Crystal  Symmetry  System  Theory  Remark  Magnetization M [μB per atom]
Cs2FeH4  I4/mmm  -  LDA  -  0.29
Cd$_{2}$Mn$_{3}$O$_{8}$  C2/m  (110) surface plane, slab thickness = 10.0 Å  r2SCAN  not the ground state  0.69
VFe$_{4}$S$_{4}$  I4/m  -  r2SCAN  -  1.08
Cr2O3  -  (010) film, about 8 Å thick  PBEsol  not the ground state  1.20
Ir$_{3}$Co$_{4}$  P$\bar{1}$  (010) surface plane, slab thickness = 10.4 Å  PBEsol  -  0.82
VPt$_{3}$S$_{4}$Se$_{4}$  Pm  2D sheet, 2-layer-thick film  HSE06+D3  -  0.08
PbSb2O6-type MnSb$_{2}$O$_{6}$  -  (11$\bar{2}$0) surface plane, slab thickness = 5.2 Å  r2SCAN+rVV10  doubtful: the cell's symmetry or starting geometry may have kept it from a lower structure  0.33
Er$_{2}$Ru$_{3}$AuSn$_{2}$  P$\bar{4}$m2  -  PBEsol  -  0.70
Mn2FeGa  F-43m  (110) surface, 4.0 Å film  PBEsol  -  1.98
MgMoF$_{6}$  C2/m  -  HSE06+D3  -  0.25
LaMnFeSi$_{2}$  I$\bar{4}$m2  (100) surface plane, slab thickness = 7.9 Å  WC  -  0.85
ordered MnAs$_{0.5}$Sb$_{0.5}$  P$\bar{6}$m2  (11$\bar{2}$0) surface plane, slab thickness = 3.7 Å  r2SCAN  -  1.95
perovskite RbUO$_{3}$  -  -  LDA  -  0.20
Co3Si  I4/mmm  -  PBEsol  -  0.65
CrTeBr  P-1  -  rVV10  -  1.00
MgNi$_{3}$F$_{8}$  R$\bar{3}$m  2D sheet, 2-layer-thick film  HSE06  -  0.50